{"formula": "Li2TaNbO6", "sg": "R-3", "xc": "DFT (PBE)", "directional harmonic mean hole mass ⟨1/mh*⟩⁻¹ [mₑ]": 1.794, "Hill shear modulus [GPa]": 98.12, "isotropic Young's modulus in the Voigt–Reuss–Hill (VRH) scheme [GPa]": 239.2, "elastic modulus C11 [GPa]": 262.6, "elastic modulus C12 [GPa]": 49.03}
{"formula": "InGa3AlP5", "sg": "#160", "case": "+1.5% (0001) biaxial strain", "xc": "r2SCAN meta-GGA", "directional harmonic mean hole mass ⟨1/mh*⟩⁻¹ [mₑ]": 0.287, "elastic strain energy [meV/atom]": 5.423, "avg. in-plane stress (+ = tension) [GPa]": 2.646}
{"formula": "HfSi5N8", "sg": "I-4", "xc": "PBE+rVV10L", "remark": "doubtful", "directional harmonic mean hole mass ⟨1/mh*⟩⁻¹ [mₑ]": 1.892}
{"formula": "CdZnS2", "sg": "#164", "xc": "r2SCAN+rVV10", "remark": "doubtful", "directional harmonic mean hole mass ⟨1/mh*⟩⁻¹ [mₑ]": 1.034}
{"formula": "scandium aluminate (ScAlO3)", "sg": "#167", "xc": "DFT (PBE)", "directional harmonic mean hole mass ⟨1/mh*⟩⁻¹ [mₑ]": 0.931}
{"formula": "SnGeSi2O8", "sg": "#65", "case": "+0.8% (001) biaxial strain", "xc": "optB88-vdW", "directional harmonic mean hole mass ⟨1/mh*⟩⁻¹ [mₑ]": 1.440}
{"formula": "ZrMoO5", "sg": "#6", "case": "-1% (010) biaxial strain", "xc": "revPBE", "directional harmonic mean hole mass ⟨1/mh*⟩⁻¹ [mₑ]": 1.926, "elastic strain energy [meV/atom]": 2.530, "avg. in-plane stress (+ = tension) [GPa]": -2.938}
{"formula": "LuGa2AlS6", "sg": "R3", "case": "+1.5% biaxial strain in the (0001) plane", "xc": "rev-vdW-DF2", "directional harmonic mean hole mass ⟨1/mh*⟩⁻¹ [mₑ]": 0.813}
{"formula": "Al5As3Sb2", "sg": "#44", "xc": "PBE+D4", "directional harmonic mean hole mass ⟨1/mh*⟩⁻¹ [mₑ]": 0.315}
{"formula": "CsCl-type cesium bromide", "case": "1 GPa", "xc": "SCAN", "remark": "doubtful", "directional harmonic mean hole mass ⟨1/mh*⟩⁻¹ [mₑ]": 1.098}
{"formula": "Ga7PAs6", "sg": "R3m", "case": "-1.2% biaxial strain in the (0001) plane", "xc": "PBE+D3(BJ)", "directional harmonic mean hole mass ⟨1/mh*⟩⁻¹ [mₑ]": 0.085}
{"formula": "Ti2N2O", "sg": "Cmc21", "xc": "PBE+U", "remark": "doubtful", "directional harmonic mean hole mass ⟨1/mh*⟩⁻¹ [mₑ]": 2.050}